Computed values

## Co$_2$La$_5$Ni in I4/mcm, no. 140
r2SCAN+SOC results
magnetic anisotropy energy: -0.20 meV per magnetic atom